First-principles data

Compound  Symmetry  System  Theory  Remark  Result
Hg4S2SeTe  #156  -  GGA-PBEsol  metallic, and in good metals electrons carry most of the heat; the lattice part leaves out scattering by electrons, so may be too high  lowest optical phonon at the zone centre (negative if imaginary) 16.67 cm⁻¹; mean lattice thermal conductivity at 300 K 0.534 W/(m K); lattice thermal conductivity across the c axis at 300 K 0.552 W/(m K); lattice thermal conductivity along the c axis at 300 K 0.498 W/(m K); mean lattice thermal conductivity at 300 K with a single isotope of each element 0.535 W/(m K)
Bi2O2Se  #139  +1.5% biaxial strain in the (110) plane  PET-MAD-S 1.6 (machine-learned potential)  -  energy relative to the unstrained cell 4.069 meV/atom; mean in-plane stress, positive in tension 2.252 GPa
CsAgBr2  #129  -  r2SCAN+D3(BJ)-ATM  -  static dielectric constant 7.6
Li3N  #221  -  rev-vdW-DF2  without LO-TO splitting  highest zone-center phonon frequency 670 cm⁻¹